[r²SCAN+rVV10] Zn4MnSe5 [I-4]: energy separation to the next valence band of the same spin = 0.00 eV
[r²SCAN+rVV10] Na3SbTe3 [P213]: electron effective mass = 3.00 mₑ
[r²SCAN] Mg2AuZn3 [Fmmm]: density of states at the Fermi energy including spin-orbit interaction = 0.24 per eV per atom
[r²SCAN] La3Ni2Si4 [C2/m]: average interband dielectric loss factor ε″ over the 800–2500 nm band = 32
[r²SCAN+rVV10] Sc(NO3)3·5H2O [P-1]: average net Bader charge per Sc atom = 2.19 e, average net Bader charge per N atom = 0.90 e, average net Bader charge per H atom = 0.65 e, average net Bader charge per O atom = -0.81 e
[r²SCAN] NbAlB4 [Immm]: formation enthalpy = -0.40 eV per atom
[r²SCAN] HfTiFeRu [P4mm]: Hf-5d N(EF) per eV per Hf atom = 0.22, Ti-3d N(EF) per eV per Ti atom = 0.27, Fe-3d N(EF) per eV per Fe atom = 0.23, Ru-4d N(EF) per eV per Ru atom = 0.12
[r²SCAN+rVV10] Li2Ca(CO3)2 [R-3]: basal-plane hole effective mass = 3.2 mₑ, mh* along c = 8.7 mₑ
[r²SCAN+U] CeNiUO6 [P-31c]: energy above the convex hull = 66 meV per atom, mass per unit volume = 7.26 g/cc
[r²SCAN] Zr4CP2N [P-3m1]: average interband dielectric loss factor ε″ over the 800–2500 nm band = 21
[r²SCAN] Sc4GaSnC2 [P-6m2]: nearest-neighbour bond length d(Sc–C) = 2.26 Å, nearest-neighbour bond length d(Sc–Ga) = 3.03 Å, nearest-neighbour bond length d(Sc–Sn) = 3.20 Å
[r²SCAN+rVV10] SrInBr2Cl [P21/m]: calculated band gap = 3.09 eV